Simulation summary

According to rVV10, a Mo dopant on a Ta site in 2H-TaS2 (1 in 8) has a density of states within about 0.4 eV of the Fermi level of 0.619 states/eV per atom.

According to AM05, a neutral interstitial B atom in orthorhombic HfRhAs (Pnma) (24-atom cell) has a density of states within about 0.4 eV of the Fermi level of 0.382 states/eV per atom.

At the DFT-r2SCAN level, the (100) surface plane of monoclinic InAl2Sb3 (C2) (13.3 Å film) shows an electron affinity of 3.93 eV.

At the HISS level, Al substituting for Si (6-fold site) in ZrNi6Si4 (P-6m2) (1 in 12) shows a density of states within about 0.4 eV of the Fermi level of 0.340 states/eV per atom.

According to DFT-HSE06, monoclinic Ge4Si11C (Pm) has a density of states within about 0.4 eV of the Fermi level of 0.031 states/eV per atom.

At the LC-ωPBE level, a neutral H vacancy (site 3 of 3) in NaH3O2 (Pbca) (48-atom cell) shows a calculated gap between filled and empty levels of 8.104 eV and a net spin moment of the cell of 1 μB.

According to r²SCAN+rVV10+SOC, neutral Al on the Zn site in rhombohedral BaZn2Al (R-3m) (32-atom cell) has a density of states within about 0.4 eV of the Fermi level of 0.584 states/eV per atom.

According to DFT-PBEsol, Si substituting for Al in UAl3 (Pm-3m) (1 in 24) (remark: not the ground state; doubtful) has a net spin moment of the cell of 17.21 μB.

At the DFT (LDA) level, tetragonal Ti3MoWRh (I4/mmm) (remark: doubtful: it includes the strain energy of another functional's geometry) shows a formation energy of -0.33 eV/atom.

According to DFT-HSE06, the (100) surface plane of tetragonal LaRhSb2 (P4/nmm) (13.1 Å film) (remark: doubtful: it includes the strain energy of another functional's geometry) has a surface energy of 0.78 J/m2.

At the rVV10 level, a vanadium dopant on a Zr site (site 3 of 3) in monoclinic HfZr3S6Se2 (P2/m) (1 in 6) shows a net spin moment of the cell of 1 μB and a largest spin moment on one atom of 1.176 μB.

According to vdW-DF2, a Bi dopant on a Po site in cubic YPo (Fm-3m) (12.5% Bi) has a density of states within about 0.4 eV of the Fermi level of 0.654 states/eV per atom.

At the SevenNet-0 (machine-learned potential) level, monoclinic NaBaScSi2O7 (P21/m) shows a formation energy of -2.99 eV/atom.

According to optB88-vdW, the (100) surface of Ba2CaReO6 (I4/m) (5.9 Å film) (remark: doubtful: it includes the strain energy of another functional's geometry) has a surface energy of 1.23 J/m2.

At the DFT-PBEsol level, tetragonal TiNbMoAl (P4mm) shows an elastic constant C13 of 118.7 GPa, an elastic constant C33 of 222.7 GPa, an elastic constant C44 of 78.83 GPa, a Poisson's ratio (Hill average) of 0.300, a longitudinal speed of sound in a polycrystal of 6.224 km/s and a transverse speed of sound in a polycrystal of 3.329 km/s.

According to DFT-PBEsol, the (100) surface plane of orthorhombic Nb3WMo2 (Cmmm) (6.8 Å film) (remark: doubtful: the cells may differ in a second way, such as a distortion that only some of them made, so their differences needn't come from the stated change) has a surface energy of 3.00 J/m2.

At the DFT-r2SCAN level, the (100) surface of Nb4Mo (I4/m) (10.9 Å film) shows a work function of 3.88 eV.

At the DFT-PBEsol level, the (110) surface plane of tetragonal Nb4WMo5 (P4/mmm) (9.0 Å film) shows a surface energy of 2.91 J/m2.

According to DFT-r2SCAN, a neutral Ta-site vacancy (next to 1 Ni and 3 Ru) in rhombohedral Ta2RuNiSi2 (R3m) (24-atom cell, from the pure elements) has a formation energy of 3.01 eV.

According to vdW-DF-cx, the (100) surface plane of orthorhombic Co4Ni3 (Immm) (3.6 Å film) has a work function of 4.03 eV.

At the DFT-r2SCAN level, monoclinic Ta10Nb (C2/m) shows a shortest distance between two atoms of 2.849 Å.

According to r²SCAN+SOC, the (10-10) surface plane of rhombohedral CaIr2RhAl4 (R-3m) (6.1 Å film) has a work function of 3.05 eV.

According to HISS, monoclinic Sb6S2Se2Te5 (C2/m) has a calculated band gap of 0.69 eV.

According to BEEF-vdW, hexagonal YbCuSb (P63/mmc) (remark: doubtful) has a density of states within about 0.4 eV of the Fermi level of 0.096 states/eV per atom.